DFT results

Experiment gives ZrB2 (P6/mmm) a work function of 3.69 eV (extrapolated to 0 K from linear high-temperature dependence). We ran r²SCAN on the (11-20) surface plane of ZrB2 (space group P6/mmm) (AlB2-type structure, 15.8 Å slab, relaxed in the 1×1 cell, cut between atomic planes 1.58 Å apart, with Zr and B outermost on both sides) and found that its work function Φ is 4.01 eV.

In experiments on Co (fcc, Fm-3m), the work function is 5 eV. When the (112) surface plane of Co (space group Fm-3m) (unreconstructed, vicinal to (111)) is calculated with GGA-PBEsol (remark: not checked against measurements), the work function Φ is 4.66 eV.

In the lab, TiN (Fm-3m) shows a work function of 4.7 eV. We ran RPBE on rescaled PBEsol geometries on the (153) surface of TiN (space group Fm-3m) (unreconstructed, vicinal to Ti-ended (111), second lowest-energy edge termination in PBEsol at midway chemical potentials, whose least coordinated atom is Ti with 2 neighbours, stoichiometric) (remark: not checked against measurements) and found that its work function Φ is 3.18 eV.

When cleavage through a sheet of interstitial B in the (111) plane of Al (space group Fm-3m) (3.63 B per nm² or 1 per 4 primitive cells of the plane, neutral cell, cut between atomic planes 2.30 Å apart, with B on the relaxed surface after cleaving) is calculated with r²SCAN, the work function Φ (of the face with B) is 4.18 eV.

When cleavage through a sheet of Ta on Ru sites in the (0001) plane of Ru (space group P63/mmc) (5.26 Ta per nm² or 1 per 3 primitive cells of the plane, neutral cell, cut between atomic planes 2.13 Å apart, with Ta on the relaxed surface after cleaving) is calculated with r²SCAN, the work function Φ (of the face with Ta) is 4.92 eV.

When Rh (Fm-3m) is measured, the work function is 4.65 eV. When the (311) surface of Rh (space group Fm-3m) (16.0 Å slab, relaxed in the 1×1 cell, cut between atomic planes 1.15 Å apart) is calculated with r²SCAN (remark: r2SCAN probably overstates the clean faces' magnetism), the work function Φ is 4.78 eV.

When (001) cleavage through a layer of substitutional Al on Mo sites in MoSi2 (space group I4/mmm) (C11b structure, 2.44 Al per nm² or 1 per 4 primitive cells of the plane, neutral cell, cut between atomic planes 1.33 Å apart, with Si outermost on both sides, with Al on the relaxed surface after cleaving) is calculated with r²SCAN, the work function Φ (of the face with Al) is 4.56 eV.

We ran r²SCAN on the (100) surface plane of Ti2N (space group P42/mnm) (anti-rutile-type structure, 19.7 Å slab, relaxed in the 1×1 cell, cut between atomic planes 0.46 Å apart, with Ti outermost on both sides) (remark: r2SCAN probably overstates the clean faces' magnetism) and found that its work function Φ is 3.59 eV.

When the (10-10) surface plane of MoC (space group P-6m2) (WC-type structure, 17.7 Å slab, with a stepped cut in a cell of 5.64 × 5.82 Å) is calculated with r²SCAN, the work function Φ (the lower of its 2 distinct values) is 4.92 eV and the work function Φ (the higher of its 2 distinct values) is 5.22 eV.

We ran r²SCAN on (10-10) cleavage through a layer of substitutional Pd on Ta sites in TaN (space group P-6m2) (WC-type structure, 2.95 Pd per nm² or 1 per 4 primitive cells of the plane, neutral cell, cut between atomic planes 1.70 Å apart, with N outermost on one side and Ta on the other, with Pd on the relaxed surface after cleaving) (remark: r2SCAN probably overstates the clean faces' magnetism; the clean faces are a reconstruction, which may need heat to form) and found that its work function Φ (of the face with Pd, on the side cut with Ta outermost) is 4.59 eV.